Calculated properties

Task: estimate the PBEsol result for Zr on Pt's site at the 1/2⟨110⟩ 60° dislocation in Pt (Fm-3m) (Burgers vector 1/2⟨110⟩, line along ⟨110⟩, glide plane (111), one defect per 8.3 Å of line).
Answer: Zr nearest-neighbour distance at the dislocation core 2.71 Å, q_Löwdin(Zr) at the dislocation core 0.16 e, distance r from the core center, most stable site 4.8 Å and excess Voronoi volume of the lowest-energy site, evaluated in the undecorated dislocation core 2.7 %